Calculated properties

- OTi5 in C2/c: DFT-r2SCAN stiffness matrix element C11 267 GPa, stiffness matrix element C12 86.8 GPa, stiffness matrix element C13 85.7 GPa, stiffness matrix element C22 209 GPa, stiffness matrix element C23 118 GPa, stiffness matrix element C33 248 GPa
- CaPtZnSi2 in I-4m2: DFT-r2SCAN stiffness matrix element C11 185 GPa, stiffness matrix element C12 50.6 GPa, stiffness matrix element C13 82.9 GPa, stiffness matrix element C33 211 GPa, stiffness matrix element C44 63.0 GPa, stiffness matrix element C66 35.3 GPa
- Ag2Cr2O7 in C2/m: DFT-r2SCAN stiffness matrix element C44 29.1 GPa, stiffness matrix element C55 20.0 GPa, stiffness matrix element C66 10.7 GPa, stiffness matrix element C15 1.8 GPa, stiffness matrix element C25 14.8 GPa, stiffness matrix element C35 8.7 GPa
- NbV6Mo5 in Cmmm: DFT-r2SCAN stiffness matrix element C44 27.3 GPa, stiffness matrix element C55 23.8 GPa, stiffness matrix element C66 98.3 GPa
- Al2BaSe4 in P4/nbm: r2SCAN+rVV10 stiffness matrix element C11 53.0 GPa, stiffness matrix element C12 18.5 GPa, stiffness matrix element C13 18.5 GPa, stiffness matrix element C33 90.3 GPa, stiffness matrix element C44 19.2 GPa, stiffness matrix element C66 15.1 GPa
- As2Cu2O4Te2Y in C2/m: DFT-r2SCAN stiffness matrix element C44 32.5 GPa, stiffness matrix element C55 32.4 GPa, stiffness matrix element C66 22.3 GPa, stiffness matrix element C15 -14.0 GPa, stiffness matrix element C25 -18.9 GPa, stiffness matrix element C35 -15.5 GPa
- CScSi2Y3 in Immm: DFT-r2SCAN stiffness matrix element C11 198 GPa, stiffness matrix element C12 27.0 GPa, stiffness matrix element C13 43.0 GPa, stiffness matrix element C22 205 GPa, stiffness matrix element C23 30.5 GPa, stiffness matrix element C33 181 GPa
- CdMgSSe in P3m1: r2SCAN+rVV10 stiffness matrix element C11 79.1 GPa, stiffness matrix element C12 47.0 GPa, stiffness matrix element C13 40.3 GPa, stiffness matrix element C33 88.3 GPa, stiffness matrix element C44 14.6 GPa, stiffness matrix element C14 -0.9 GPa
- PdAuF6 in P-1: DFT-r2SCAN stiffness matrix element C45 -9.1 GPa, stiffness matrix element C46 -5.5 GPa, stiffness matrix element C56 -8.2 GPa
- Ca2N4SnZr in P2/m: DFT-r2SCAN stiffness matrix element C44 106 GPa, stiffness matrix element C55 105 GPa, stiffness matrix element C66 109 GPa, stiffness matrix element C15 16.2 GPa, stiffness matrix element C25 -8.4 GPa, stiffness matrix element C35 5.9 GPa
- AlCo2Nb2 in P4/mbm: DFT-r2SCAN stiffness matrix element C11 271 GPa, stiffness matrix element C12 134 GPa, stiffness matrix element C13 129 GPa, stiffness matrix element C33 272 GPa, stiffness matrix element C44 97.5 GPa, stiffness matrix element C66 93.1 GPa
- Ba3Bi2O16P4 in C2/c: DFT-r2SCAN stiffness matrix element C44 49.9 GPa, stiffness matrix element C55 27.5 GPa, stiffness matrix element C66 24.3 GPa, stiffness matrix element C15 -12.9 GPa, stiffness matrix element C25 -4.1 GPa, stiffness matrix element C35 -8.1 GPa